DFT results

As4 Hf1 Ni4 Ti1 Zr1 [Pm, no. 6]; r2SCAN+SOC (remark: doubtful: the average over energy may be far from the value at the Fermi level itself, and can even change the other way); density of states within about 0.4 eV of the Fermi level: 0.372 states/eV per atom